* zirconium silicide (ZrSi2) in Cmcm, No. 63, P(i) migration, at the energy minimum P displaces one Si atom and sits on its lattice site: PBEsol on rescaled r2SCAN geometries (remark: not checked against measurements; a lower path may have been missed) classical migration barrier in the [100] direction (no zero-point correction) 1.01 eV, migration energy E_m along [100] including r2SCAN ZPE 1.00 eV